DFT results

Mn2CoNi9 (space group #164)
functional: PBEsol+SOC
DOS within ~0.4 eV of E_F: 1.143 states/eV per atom
largest local magnetic moment (spin contribution): 3.278 Bohr magnetons
highest atom-resolved orbital moment m_L in absolute value: 0.088 Bohr magnetons

In3Cr2NiO6 (space group #12)
functional: vdW-DF-cx
remark: not the ground state
DOS within ~0.4 eV of E_F: 0.456 states/eV per atom
spin polarization near the Fermi level: 85.44 %
largest local magnetic moment (spin contribution): 2.563 Bohr magnetons

Ta4CuNi2 (space group #65)
functional: PBEsol
DOS within ~0.4 eV of E_F: 0.922 states/eV per atom
Voigt–Reuss–Hill shear modulus: 114.1 GPa
VRH-averaged elastic modulus E: 292.0 GPa
highest Γ-point phonon frequency of the simulation cell: 326.9 1/cm
E_mix (ref. Ta4Cu3 and Ta4Ni3, both P6/mmm): 14.03 meV/atom
VRH Poisson's ratio: 0.280

ordered Sr2Zn0.5Cd0.5 (space group #65)
functional: AM05
DOS within ~0.4 eV of E_F: 0.903 states/eV per atom

ordered Ba0.5Sr0.5Mg (space group #123)
functional: vdW-DF3-opt2
DOS within ~0.4 eV of E_F: 0.920 states/eV per atom
E_mix (ref. BaMg and SrMg, both Pmma): 5.827 meV/atom

CaAuAs (space group #38)
functional: TM
DOS within ~0.4 eV of E_F: 0.263 states/eV per atom

Fe3Ni3Sb2As (space group #174)
functional: PBEsol+SOC
remark: not the ground state
DOS within ~0.4 eV of E_F: 0.861 states/eV per atom
largest local magnetic moment (spin contribution): 2.474 Bohr magnetons
highest atom-resolved orbital moment m_L in absolute value: 0.084 Bohr magnetons

CaGe (space group #63)
functional: PBEsol
DOS within ~0.4 eV of E_F: 0.433 states/eV per atom
highest Γ-point phonon frequency of the simulation cell: 221.4 1/cm

YMoO3 (space group Pnma), +2.4% uniaxial strain along [001]
functional: LDA
remark: not the ground state
DOS within ~0.4 eV of E_F: 0.646 states/eV per atom
spin polarization near the Fermi level: 13.23 %
largest local magnetic moment (spin contribution): 0.970 Bohr magnetons

ordered Hf3Ta0.5Nb0.5Al2 (space group #12)
functional: rev-vdW-DF2
DOS within ~0.4 eV of E_F: 0.797 states/eV per atom

MgCd2Ge3As6 (space group #5)
functional: r2SCAN+SOC
DOS within ~0.4 eV of E_F: 0.160 states/eV per atom

SrCa2LaNi (space group #123)
functional: AM05
DOS within ~0.4 eV of E_F: 0.852 states/eV per atom

delta-WC
functional: AM05
DOS within ~0.4 eV of E_F: 0.163 states/eV per atom

AgPt (space group #129), superlattice, 4/4 stacking
functional: HSE06
DOS within ~0.4 eV of E_F: 0.578 states/eV per atom

Ta2CrMn2Co (space group #12)
functional: HSE06
DOS within ~0.4 eV of E_F: 0.646 states/eV per atom
Voigt–Reuss–Hill shear modulus: 98.66 GPa
VRH-averaged elastic modulus E: 263.4 GPa
highest Γ-point phonon frequency of the simulation cell: 355.0 1/cm
VRH Poisson's ratio: 0.335
polycrystalline longitudinal elastic wave velocity v_l: 5.620 km s⁻¹

LaLuAg2Cu2Zn6 (space group Imm2), +0.8% biaxial strain in the (010) plane
functional: HSEsol
DOS within ~0.4 eV of E_F: 0.396 states/eV per atom
strain energy: 1.126 meV/atom
average of the two in-plane principal stresses (tension taken as positive): 1.276 GPa

Mg3Pt6CoNi2 (space group #12)
functional: rev-vdW-DF2
DOS within ~0.4 eV of E_F: 0.889 states/eV per atom
spin polarization near the Fermi level: -34.25 %
largest local magnetic moment (spin contribution): 1.842 Bohr magnetons

Pt4Ni6LiAu (space group #139)
functional: HSE12s
DOS within ~0.4 eV of E_F: 0.357 states/eV per atom
spin polarization near the Fermi level: -25.34 %
largest local magnetic moment (spin contribution): 1.598 Bohr magnetons

Hf2W3VC6 (space group #156)
functional: HSE06
DOS within ~0.4 eV of E_F: 0.289 states/eV per atom

ErPdSb (space group #216)
functional: PBEsol+SOC
remark: doubtful
DOS within ~0.4 eV of E_F: 1.966 states/eV per atom

Cu3AsSeS3 (space group #160)
functional: PBEsol
DOS within ~0.4 eV of E_F: 0.418 states/eV per atom
Voigt–Reuss–Hill shear modulus: 25.00 GPa
VRH-averaged elastic modulus E: 68.01 GPa
highest Γ-point phonon frequency of the simulation cell: 325.1 1/cm
E_mix (ref. Cu3AsS4 and Cu3AsSe4, both P-43m): 4.541 meV/atom
VRH Poisson's ratio: 0.360

half-Heusler MgPtSb (space group F-43m)
functional: PBEsol
DOS within ~0.4 eV of E_F: 0.424 states/eV per atom

ordered Al0.25In0.75Se (space group #221)
functional: r²SCAN
DOS within ~0.4 eV of E_F: 0.439 states/eV per atom
highest Γ-point phonon frequency of the simulation cell: 151.0 1/cm

PbSi7C2Ge6 (space group #44)
functional: r²SCAN
DOS within ~0.4 eV of E_F: 0.190 states/eV per atom